Calculated properties

compound & symmetry & functional & remark & mixing energy relative to In$_6$NP$_4$As and Ga$_6$NP$_4$As in the R3 structure [meV atom⁻¹] \\
\hline
In5GaNP4As & R3 & WC & doubtful: it includes the strain energy of another functional's geometry & -13.11 \\